Computed values

Task: estimate the r2SCAN on HSE06 geometries result for a vacancy of C in 4H-SiC (space group P63mc) (4H polytype, charge -1, spin 1/2, on the quasi-cubic site of C, about Cs symmetry, nucleus: C with 4 Si at 1.88 to 1.89 Å, 4.79 Å from the atom with the most spin, mean of 2 alike) (remark: in a test radical the isotropic part was over 25% off the all-electron value).
Answer: isotropic ¹³C hyperfine coupling a 8.22 MHz and axial ¹³C hyperfine coupling b (A∥ = a + 2b) 1.24 MHz